At the rVV10 level, monoclinic benzene (C$_{6}$H$_{6}$) (space group P2$_{1}$/c, monoclinic) shows an average electron effective mass of 1.41 m₀.
At the DFT-LDA level, C$_{28}$H$_{16}$N$_{2}$ (space group C2/c, monoclinic) (+3.6% shear deformation between [010] and [001]) (remark: doubtful) shows an average electron effective mass of 4.24 m₀.
At the DFT (PBEsol) level, GaAl$_{3}$Se$_{6}$ (space group Cm, monoclinic) ((001) biaxial strain, ε$_{∥}$ = +3%, ε$_{⊥}$ = 0) (remark: doubtful) shows an average electron effective mass of 0.27 m₀.
At the rVV10 level, C$_{4}$H$_{6}$N$_{2}$Se$_{2}$Ge (space group Pmmn, orthorhombic) (remark: doubtful: it relaxed to a cell whose proportions differ from the given one's by over 8%) shows an average electron effective mass of 0.91 m₀.
Measurements on unstrained BP (zincblende, F-43m) find an electron mass of 0.67 m_e (300 K). According to r2SCAN meta-GGA, BP (space group P6$_{3}$/mmc, hexagonal) (biaxial ε$_{∥}$ = -0.75%, (0001) plane) has an average electron effective mass of 0.43 m₀.
At the r2SCAN meta-GGA level, ordered MgS0.2Se0.2Te0.6 (space group R3m, #160) shows an average electron effective mass of 0.24 m₀.
According to r²SCAN+D3(BJ), C$_{7}$H$_{3}$ClN$_{2}$O$_{2}$ (space group P$\bar{1}$, triclinic) (under an applied pressure of 6 GPa) has an average electron effective mass of 3.41 m₀.
At the mBJ level, CaB$_{4}$O$_{7}$ (space group Cmcm, orthorhombic) ((001) biaxial strain, ε$_{∥}$ = +3.6%, ε$_{⊥}$ = 0) (remark: doubtful) shows an average electron effective mass of 4.13 m₀.
At the HSE06 hybrid DFT level, HfAg$_{2}$SO$_{6}$ (space group Fm$\bar{3}$m, cubic) (under an applied pressure of 7.5 GPa) shows an average electron effective mass of 0.35 m₀.
According to mBJ, Cd$_{4}$Se$_{3}$Te (space group Cm, monoclinic) has an average electron effective mass of 0.17 m₀.
At the r2SCAN meta-GGA level, Sn$_{3}$P$_{4}$ (space group P$\bar{4}$3m, cubic) (biaxial ε$_{∥}$ = -0.8%, (111) plane) shows an average electron effective mass of 0.33 m₀.
Measurements on unstrained TiO2 (anatase, I41/amd) find an electron mass of 1 m_e (single crystal). At the r2SCAN meta-GGA level, brookite TiO2 (space group Pbca) (+1.5% biaxial strain in the (001) plane, other dimensions held) shows an average electron effective mass of 1.64 m₀.
At the r²SCAN+D3(BJ) level, In$_{3}$Se$_{2}$S (space group P3m1, trigonal) shows an average electron effective mass of 0.14 m₀.
At the DFT (PBEsol) level, Ti$_{2}$LaNaO$_{6}$ (space group P4/mmm, tetragonal) ((100) biaxial strain, ε$_{∥}$ = +2%, ε$_{⊥}$ = 0) (remark: doubtful) shows an average electron effective mass of 0.62 m₀.
At the DFT (PBEsol) level, NaCaLuH6 (space group P-6) (-0.8% biaxial strain in the (11-20) plane) (remark: doubtful) shows an average electron effective mass of 1.05 m₀.
According to DFT-LDA, Al$_{5}$InP$_{2}$As$_{4}$ (space group P3m1, trigonal) (under an applied pressure of 0.5 GPa) has an average electron effective mass of 0.34 m₀.